First-principles data

amorphous gallium zinc oxide with an atomic Ga:Zn ratio of 5:1, O atom (bonded to 3 Ga; 3.74 Å from the defect) at interstitial H (charge +1; as a hydroxyl; nearest metals Ga at 2.3 Å, Ga at 2.4 Å, Ga at 2.7 Å, Ga at 2.9 Å and Ga at 3.1 Å) / HSE06 on r²SCAN geometries (remark: such values missed their lab check; a learned potential made the glass) / ¹⁷O QCC (C_Q) 5.72 MHz
NiH(tmeda)Cl adsorbed on Al-terminated NiAl(100), tmeda: tetramethylethylenediamine / rev-vdW-DF2 (remark: this method missed its lab check) / energy of formation from Ni(s), CH4(g), NH3(g), HCl(g) and H2(g) 0.99 eV
BN (space group F-43m), vacancy of B next to interstitial H, charge 0, spin 1, about C3v symmetry, nucleus: N with 4 B at 1.56 to 1.58 Å, 2.46 Å from the atom with the most spin, mean of 6 alike / PBEsol on HSE06 geometries / ¹⁴N Fermi contact hyperfine constant 2.50 MHz / nitrogen-14 anisotropic hyperfine parameter (A∥ − a)/2 1.31 MHz / ¹⁴N quadrupole coupling constant e²qQ/h 0.23 MHz / net spin within the atom's Voronoi cell 0.042 electrons
one-third dissociated H2S monolayer on zinc-blende ZnS(110) (one molecule per surface Zn, fragments SH and H), band of the symmetric C-H stretch of CH3 bonded to Si (3 modes per cell) at the reacting site after the step S-H* + SiMe3(NMe2) → S-SiMe3* + HNMe2, simulation cell of 1.2 nm² / PBEsol (remark: the product may have lower forms) / average length of the stretching bonds 1.104 Å